crystal & symmetry & functional & states at the Fermi level [per eV per atom] \\
\hline
tetragonal MnCuAu5 & P4/mmm, no. 123 & r2SCAN meta-GGA & 0.23 \\